{"formula": "CaHfN2", "sg": "P4/nmm", "xc": "DFT-PBEsol", "ΔH_f [eV/atom]": -1.48}
{"formula": "M-LiTa₃O₈", "xc": "MACE-MPA-0 (machine-learned potential)", "ΔH_f [eV/atom]": -2.97}